Computed values

## film of cubic Cu3Au(110) on rhombohedral boron subphosphide (10-11)
r2SCAN+rVV10 with HSE06 band edges results
remark: this method failed a lab check: a barrier's change between two metals on one substrate
electron barrier: 1.68 eV
hole barrier: 1.52 eV

## Fm-3m Ag(111) on F-43m BN(110)
r2SCAN+rVV10 with HSE06 band edges results
remark: this method failed a lab check: a barrier's change between two metals on one substrate
electron barrier: 1.97 eV
hole barrier: 3.82 eV